DFT results

sodium orthovanadate (P-421c); r2SCAN; density: 2.97 g/cm³; energy above competing phases: 42 meV/atom; cohesive energy: 4.71 eV/atom [measured: Na3VO4 (cubic): density = 2.722 g/cm³]
GaO5Ra2Sc (Imma); NEVPT2; energy of Cr³⁺'s ⁴T2 band: 1.56 eV; energy of Cr³⁺'s ⁴T1(F) band: 2.54 eV
AlPa3 (100) surface (I4/mmm); r²SCAN+rVV10; work function: 3.62 eV
RhSbZn (Pnma); PBEsol; volume: 18.4 Å³/atom